Calculated properties

According to r2SCAN, orthorhombic silver antimonate (AgSbO3) (space group Pnn2) has a ΔEf of -1.10 eV atom⁻¹.
According to r2SCAN+rVV10, hexagonal Ba3Ca2As3 (space group P63/mcm) has a G-modulus of 19 GPa and an E-modulus of 49 GPa.
At the r2SCAN level, monoclinic Ag2HgGeS4(0 1 1) surface (space group Pc) shows a γ_surf of 0.23 J/m².
According to r2SCAN+rVV10, rhombohedral NaZnSnPS(0001) surface (space group R3m) (remark: may be polar) has a γ_surf of 0.63 J/m².
At the r2SCAN level, orthorhombic lutetium oxycarbonate (Lu2O2(CO3)) (space group Cmcm) shows a magnetic moment of 0.00 Bohr magnetons per atom.
According to r2SCAN+U, a neutral Sn vacancy in K9Ni5Sn5O19 (space group P1) has a change in net spin moment caused by a single vacancy of 0.00 μ_B.
According to HSE06, monoclinic Ba3Si2O7 (space group P21/c) has a calculated band gap Eg of 5.73 eV.
At the r2SCAN+rVV10 level, tetragonal Li2In4GaAlSb4Te4(1 0 2) surface (space group P-42m) shows a γ_surf of 0.52 J/m².
At the HSE06 level, orthorhombic dicalcium manganate (Ca2MnO4) (space group Pbam) shows a calculated band gap Eg of 2.93 eV.
According to r2SCAN, the (0001) surface of BaCu2Si (space group P63/mmc) has a WF of 2.20 eV.
According to learned potential, on a structure that it relaxed and DFT didn't, trigonal Ag37Bi2(10-10) surface (space group P-3) (slab: large) has a machine-learning force field (MLFF) adsorption energy ΔE_ads of S at a geometry relaxed only with the MLFF of -0.84 eV.
According to r2SCAN+rVV10, trigonal AcThO2N(01-12) surface (space group P-3m1) has a γ_surf of 1.08 J/m².